Q: What does PBEsol give for Mg$_{3}$CdZn$_{2}$Se$_{6}$ [P3m1, #156]?
A: The cell volume per atom is 25.7 Å^3/atom.